Simulation summary

At the DFT (r2SCAN) level, ruthenium at a Σ5 coincidence-site-lattice symmetric tilt boundary in fcc Rh, (310) plane and [001] tilt axis (substitutional at Rh site, 4.38 solute atoms/nm²) shows a minimum Ru–Rh separation of 2.62 Å, a Bader charge on the ruthenium solute of 0.27 e and a solute-induced expansion normal to the boundary (relative to the clean boundary) of 0.00 Å.